Formula & Symmetry & Case & Method & Remark & Atomic volume [A^3/atom] \\
\hline
Sr$_4$Au$_3$Sn & Pmm2 & - & DFT (PBEsol) & - & 29.8 \\
monoclinic Cu$_2$GeS$_3$ & Cc & - & SevenNet-0 (machine-learned potential) & - & 18.8 \\
thortveitite-type Sc$_2$Ge$_2$O$_7$ & - & - & BEEF-vdW & - & 13.0 \\
C$_6$H$_{22}$F$_4$N$_2$Sn & P$\bar{1}$ & - & r2SCAN+D3(BJ) & doubtful & 8.5 \\
C$_2$I$_4$O$_2$Pt$_2$ & C2/c & under biaxial strain of -0.75% in the (001) plane & r2SCAN+D3(BJ) & - & 28.7 \\
TiFe$_3$Al$_2$ & P4/mmm & - & PET-OMat-S (machine-learned potential) & - & 12.3 \\
Ta$_4$Re & I4/m & at 10 gigapascals & PET-OMAD-S (machine-learned potential) & - & 16.2 \\
Mg$_5$S$_3$Se$_2$ & Cm & - & DFT (PBEsol) & - & 23.9 \\